Computed values

1. AgAlB4 [P6/mmm]: HSE06 (remark: doubtful: it includes the strain energy of another functional's geometry) formation energy 0.2 eV/atom
2. Mg2CdZnO4 (magnesium cadmium zinc oxide) [P-4m2], external pressure of 6 GPa: r2SCAN volume 12 Å³/atom
3. Al2BAs3 [P3m1], uniaxial strain ∥ [0001]: +1%, transverse dimensions constant: LDA energy relative to the unstrained cell 1.115 meV/atom, uniaxial stress, positive in tension 1.989 GPa
4. Au-Ag-Zn compound AuAg2Zn [I-4m2]: PBEsol calculated band gap 0.0 eV
5. La-Ce-Ir-Ga compound LaCeIr2Ga6 [Amm2], (001)-plane biaxial strain: -1%: r2SCAN longest distance from La to its first shell of neighbours 3.456 Å, strain normal to the (001) plane 1.102 %
6. Li2TiF6 (lithium titanium fluoride) [P-31m]: HSE06 calculated band gap 7.0 eV
7. Sc-Co-Ni-Zn compound Sc6CoNi3Zn2 [I4mm], (001)-plane biaxial strain: +0.8%: MACE-MPA-0 (machine-learned potential) energy relative to the unstrained cell 1.042 meV/atom, mean in-plane stress, positive in tension 1.240 GPa
8. In7P2As2Sb3 [R3m], +2.4% [0001] uniaxial strain: r2SCAN lattice constant a 4.391 Å, lattice constant c 77.68 Å, density 5.302 g/cm³, mean distance to the nearest neighbour 2.677 Å, shortest distance from P to its first shell of neighbours 2.588 Å, longest distance from P to its first shell of neighbours 2.657 Å